compound & space group & system & measured & theory & remark & result \\
\hline
B2 N1 P1 & No. 160 & +4.5% biaxial strain in the (10-10) plane & - & r²SCAN & - & lowest optical phonon at the zone centre (negative if imaginary) 311.9 cm⁻¹ \\
KAg3HfSe4 & P-43m & - & - & r2SCAN+D3(BJ)-ATM & - & static dielectric constant 6.0 \\
B1 Ni3 Zr1 & No. 221 & - & - & LDA & without LO-TO splitting & highest zone-center phonon 667 cm-1 \\
Pb1 Se3 Te2 Zn4 & No. 160 & - & - & PBEsol+D3 & - & calculated band gap 0.00 eV \\
half-Heusler ScRhTe & - & - & - & PBEsol & - & calculated band gap 0.56 eV \\
Mg2GeO4 & P-3m1 & - & Mg2GeO4 (spinel, Fd-3m): shear modulus = 110 GPa (single crystal, 298 K) & rigid-ion Morse (force field) & - & shear modulus (Hill average) 48.00 GPa; Young's modulus (Hill average) 125.5 GPa; elastic constant C11 146.3 GPa; elastic constant C12 79.90 GPa; elastic constant C13 62.11 GPa; elastic constant C33 308.1 GPa \\
Cu2 Hf1 Zr3 & No. 123 & - & - & r²SCAN & - & volume 19.1 Å³/atom \\
Ru1 Si1 Y1 & No. 129 & - & - & r²SCAN & - & resistivity from phonons at 300 K (in the basal plane) 42.80 μΩ cm; resistivity from phonons at 300 K (along c) 41.79 μΩ cm; electron-phonon coupling constant λ 0.411; electrons' mean free path at 300 K 4.028 nm \\
Bi1 Br3 Cd1 Cl3 Rb1 & No. 1 & - & - & HSE06 & doubtful & hole mass (harmonic mean over directions) 4.788 m_e \\
Ge3 Mo1 Si1 W1 & No. 8 & - & - & PBEsol & - & elastic Debye temperature 533.4 K \\
CsYIn2I2Br4 & P1 & - & - & LDA & - & formation energy -1.59 eV/atom \\
half-Heusler TiPtGe & No. 216 & +0.75% uniaxial strain along [110] & - & HSE06 & - & calculated smallest direct gap 2.518 eV \\
In2 S1 Se2 & No. 9 & - & - & PBE0 & - & calculated band gap 2.60 eV \\
Bi1 Ga4 N1 P2 & No. 25 & - & - & r²SCAN & doubtful: the k-mesh, or the interpolation on it, may be too coarse & lattice constant a 3.634 Å; lattice constant b 3.912 Å; lattice constant c 11.36 Å; mean distance from the Bi site to its 4 nearest neighbours 2.775 Å \\
Ge1 O8 Sn1 Zn4 & No. 216 & - & - & r²SCAN & - & formation energy -1.65 eV/atom \\
B4PAs2Sb & R3m & - & - & HSE06 & - & lattice constant a 3.415 Å; lattice constant c 33.54 Å; density 5.085 g/cm³; mean distance to the nearest neighbour 2.047 Å; shortest distance from P to its first shell of neighbours 1.927 Å; longest distance from P to its first shell of neighbours 2.065 Å \\